DFT results

According to PET-OMat-S (machine-learned potential), HfTiGe [P4/nbm] (2 + 2 superlattice) has a ΔE$_f$ of -0.6 eV per atom.
At the MACE-MPA-0+D3(BJ) (machine-learned potential) level, CuHg$_2$BS$_4$ [No. 82] shows an arithmetic mean of the Voigt and Reuss shear moduli of 21.91 GPa, a VRH-averaged elastic modulus E of 60.29 GPa, a single-crystal elastic constant C11 of 107.6 GPa, a single-crystal elastic constant C12 of 77.91 GPa, a single-crystal elastic constant C13 of 72.09 GPa and a single-crystal elastic constant C33 of 83.57 GPa.
According to r2SCAN, BaSrO$_4$ (barium strontium oxide) [No. 12] ((1+1) SL) has a harmonic average of the effective mass of holes over crystal directions of 2.973 mₑ.
At the PBEsol level, intermetallic ZrTiMn$_2$Co$_2$ [No. 44] ((1+1) SL) shows a bulk elastic modulus of 200 GPa.
According to PET-OMat-S (machine-learned potential), Sc$_3$AsS$_2$ [No. 71] has a bulk elastic modulus of 93 GPa.
According to r2SCAN, intermetallic NiRuAl$_3$ [No. 65] ((1+1) SL) has a crystal density of 6.101 g/cc, a mean distance to the closest neighbouring atom of 2.495 Å, a lattice constant a of 4.235 Å, a b-axis lattice constant of 14.59 Å, a lattice parameter c of 4.242 Å and a Ru–neighbour distance averaged over the 14 closest atoms of 2.733 Å.
According to PBEsol+SOC, TaTiSi [P4/mbm] (1 + 1 superlattice) has a V/N of 15 Å³/atom.
When TiAl (γ, P4/mmm) is measured, the bulk modulus is 110 GPa (298 K). According to r2SCAN, L10 titanium aluminide has a bulk elastic modulus of 121 GPa.
At the r2SCAN+D3(BJ) level, a sheet of Sb2SSe2 (two layers, parallel, Se over S) shows an interlayer binding energy E$_b$ of the two sheets of 0.321 J m⁻².
According to MGGAC, Sc$_4$BC [No. 115] ((2+2) SL) has a N(E) within ~0.4 eV of E$_F$ of 0.733 states/eV per atom.
According to PET-OMAD-S (machine-learned potential), CdHgMg4S2Te3Se [Cm] (2 + 2 superlattice) has a ΔE$_f$ of -0.8 eV per atom.
At the WC level, intermetallic ZrVPt$_4$Ga$_2$ [No. 187] ((1+1) SL) shows a N(E) within ~0.4 eV of E$_F$ of 0.521 states/eV per atom.
According to optB88-vdW, intermetallic Y$_3$ZrRh$_4$ [No. 123] (remark: doubtful: it includes the strain energy of another functional's geometry) has a ΔE$_f$ of -0.9 eV per atom.
According to PBEsol+DMFT, Fe2PtPdSiGe [P4mm] (2 + 2 superlattice) has a highest long-lived on-site d-electron moment in the paramagnetic (PM) phase of 1.623 μ_B, a largest instantaneous d-electron local moment of 2.202 μ_B and a quasiparticle mass enhancement factor m*/m$_b$ of 3.397.
At the BLYP level, CaAsH [No. 160] shows a CBM effective mass of 0.39 mₑ.
According to PET-OMat-S (machine-learned potential), intermetallic LaYRh$_2$In$_4$ [No. 38] ((1+1) SL) has a ΔE$_f$ of -0.6 eV per atom.
According to r2SCAN, Sn2Pb2SSeTe2 [R-3m] (4 + 4 superlattice) has a ΔE$_f$ of -0.4 eV per atom.
At the PBEsol+SOC level, CoAgPtNiAl$_4$ [No. 47] ((1+1) SL) shows a magnetic moment of 0.0 μB per atom.
According to PBEsol, Ca$_2$MgBeSb$_2$H$_2$ [No. 156] ((2+2) SL) has a V/N of 19 Å³/atom.
According to r2SCAN, BaSrC$_4$ (barium strontium carbide) [No. 12] ((2+2) SL) has a V/N of 21 Å³/atom.
At the HSE06 level, ScSeF [No. 129] shows a ΔE$_f$ of -2.8 eV per atom.
According to PBEsol, intermetallic Ir$_2$NiPtCu$_6$ [No. 6] has an Ir–neighbour distance averaged over the 12 closest atoms of 2.621 Å.
According to LDA, Cs2AgF5 [P4/mmm] (remark: doubtful: it includes the strain energy of another functional's geometry) has a ΔE$_f$ of -2.2 eV per atom.
At the HSE06 level, AuIn$_2$Sn$_2$Sb (gold indium tin antimonide) [No. 10] ((1+1) SL) (remark: doubtful: it includes the strain energy of another functional's geometry) shows a ΔE$_f$ of 0.0 eV per atom.
In the lab, BAs (F-43m) shows a density of 5.22 g/cm³ and a = 4.783 Å (zincblende, single crystal). According to HSE06, cubic boron arsenide [No. 216] has a crystal density of 5.246 g/cc, a mean distance to the closest neighbouring atom of 2.066 Å, a lattice constant a of 4.770 Å and an As–neighbour distance averaged over the 4 closest atoms of 2.066 Å.
According to GW (G₀W₀@PBEsol), bismuth indate [No. 194] has a calculated energy band gap of 1.8 eV.
According to rSCAN, Mo2W2Ir2PtAg [Pmm2] (1 + 1 superlattice) has a N(E) within ~0.4 eV of E$_F$ of 0.546 states/eV per atom.
According to SevenNet-0 (machine-learned potential), NbMo2 [P-3m1] has a ΔE$_f$ of -0.2 eV per atom.
According to r2SCAN, a 2D sheet of Ti$_2$PSe$_2$ (2L, parallel orientation, Se eclipsing Se) has a calculated energy band gap of 0.0 eV.
At the PBE0 level, BaCaMg$_4$Sb$_4$ (barium calcium magnesium antimonide) [No. 65] ((1+1) SL) shows a lowest photon energy hν with α ≥ 10 μm⁻¹ of 2.518 eV, a R at 589 nm of 34.22 %, a refractive index n (λ = 589 nm) of 3.817, a 589 nm extinction coefficient of 0.092, a refractive index n (λ = 193 nm) of 1.030 and a 193 nm extinction coefficient of 2.374.
According to PBEsol, intermetallic CaCuAuSn$_2$ [No. 10] ((1+1) SL) has a Debye temperature (elastic) of 203.3 K.
According to PBEsol, Sr$_3$CaAg$_2$Sb$_2$ (strontium calcium silver antimonide) [No. 115] has a ΔE$_f$ of -0.7 eV per atom.